Computed values

PBEsol on r2SCAN geometries gives an Ge atom dissolved interstitially in amorphous Al2O3 (charge 0, mean over cells' lowest sites) (remark: not checked against measurements; a learned potential made the glass) a solution energy (against bulk Ge) of 2.56 eV and a solution energy (against a free Ge atom) of -1.59 eV.
PBEsol on rescaled r2SCAN geometries gives O at a vacancy trap on the N sublattice of AlTiN2 (I41/amd) (O next to 3 Al and 3 Ti, including the vacancy's formation, O taken from O2 gas, removed N referred to the pure element) (remark: not checked against measurements) a solution energy (without zero-point energy) of -1.69 eV and a solution energy (with zero-point energy from r2SCAN) of -1.66 eV.
DFT (r2SCAN) gives an extra Ru atom in amorphous SiO2 with one OH group to six Si (charge +2, Fermi level at mid-gap, mean over cells' lowest sites) (remark: not checked against measurements; the glass is a bond-switching model) a solution energy (against bulk Ru) of 5.62 eV and a solution energy (against a free Ru atom) of -0.65 eV.
PBEsol on r2SCAN geometries gives an Zn atom dissolved interstitially in amorphous MgAl2O4 (charge +1, Fermi level at mid-gap, mean over cells' lowest sites) (remark: not checked against measurements; a learned potential made the glass) a solution energy (against bulk Zn) of 1.39 eV and a solution energy (against a free Zn atom) of -0.19 eV.
PBEsol on r2SCAN geometries predicts that an isolated Zn atom dissolved in compacted a-SiO2 (charge +1, Fermi level at mid-gap, mean over cells' lowest sites) (remark: not checked against measurements; the glass is a bond-switching model) has a solution energy (against bulk Zn) of 2.29 eV and a solution energy (against a free Zn atom) of 0.71 eV.
PBEsol on r2SCAN geometries predicts that a Co substitutional on N (Co_N) in Ti2N (P42/mnm) (rich limits set by the pure elements or spontaneous vacancies, ignoring other compounds) (remark: not checked against measurements) has a solution energy (Ti-rich, Co from bulk Co) of 1.82 eV and a solution energy (N-rich, Co from bulk Co) of 6.24 eV.
r2SCAN+rVV10 on rescaled r2SCAN geometries predicts that the C interstitial (C_i) in V (Im-3m) (most stable site, C next to 6 V, C taken from diamond) (remark: the same calculation in r2SCAN missed its lab check on heats of solution; run without spin, though r2SCAN would give the crystal moments) has a solution energy (without zero-point energy) of -1.24 eV.
DFT (r2SCAN) gives La on Ti's site in TiAl3 (I4/mmm) (rich limits set by the pure elements or spontaneous vacancies, ignoring other compounds) (remark: not checked against measurements) a solution energy (Ti-rich, La from bulk La) of 2.89 eV and a solution energy (Al-rich, La from bulk La) of 1.15 eV.
PBEsol on rescaled r2SCAN geometries predicts that S trapped at a vacancy in Ir (Fm-3m) (S next to 8 Ir, including the vacancy's formation, S taken from S2 gas) (remark: not checked against measurements) has a solution energy (without zero-point energy) of 1.42 eV and a solution energy (with zero-point energy from r2SCAN) of 1.45 eV.
PBE0-D3(BJ) on r2SCAN+rVV10 geometries predicts that one He atom in amorphous SiO2 of ordinary density, built by bond switching (at one cell's lowest site, centred 3.21 Å from the nearest atom of the undisturbed glass, closest contact He to O 3.21 Å) (remark: not checked against measurements; the glass is a bond-switching model) has a solution energy (from the free gas, negative if bound) of -0.05 eV.
PBEsol on r2SCAN geometries predicts that an In atom dissolved interstitially in amorphous Ti42C17N41 (relaxed from the largest voids, mean over sites) (remark: not checked against measurements; a learned potential made the glass) has a solution energy (against bulk In) of 0.94 eV.
optB86b-vdW on r2SCAN geometries gives Ni on N's site in WN (Pm-3m) (rich limits set by the pure elements or spontaneous vacancies, ignoring other compounds) (remark: not checked against measurements) a solution energy (W-rich, Ni from bulk Ni) of 1.89 eV and a solution energy (N-rich, Ni from bulk Ni) of 2.97 eV.
r2SCAN on r2SCAN+rVV10 geometries predicts that one He atom in amorphous SiOCN (hydrogen content 11 at.%, cell composition Si40O40N18C10H14) (at one cell's lowest site, centred 2.69 Å from the nearest atom of the undisturbed glass, closest contact He to H 2.69 Å) (remark: not checked against measurements; the glass is a bond-switching model) has a solution energy (from the free gas, negative if bound) of 0.00 eV.
DFT (r2SCAN) gives O at a vacancy trap on the Sc sublattice of AlSc (Pm-3m) (O next to 2 Al and 3 Sc, including the vacancy's formation, O taken from H2O with release of H2, removed Sc referred to the pure element) (remark: not checked against measurements; a site further from the vacancy may bind it more) a solution energy (without zero-point energy) of -1.15 eV and a solution energy (with zero-point energy) of -1.38 eV.
DFT (r2SCAN) gives C trapped at a vacancy of Si in Ni2Si (Pnma) (C next to 6 Ni, including the vacancy's formation, C taken from diamond, removed Si referred to the pure element) (remark: not checked against measurements) a solution energy (without zero-point energy) of 3.46 eV.
PBEsol on r2SCAN geometries predicts that a Ru substitutional on Ir (Ru_Ir) in IrO2 (P42/mnm) (remark: not checked against measurements) has a solution energy (against bulk Ru and bulk Ir) of -0.80 eV.